DFT results

Task: estimate the PBEsol result for Cd3 Hg1 Te4 (R3m).
Answer: atomic volume 34.2 Å^3/atom